{"compound": "Y4AsN3", "space_group": "Pm-3m", "method": "optB86b-vdW", "remark": "doubtful: the cell and its end members may not have kept one structure", "mixing energy relative to YN and YAs in the Fm-3m structure [meV per atom]": 409.4}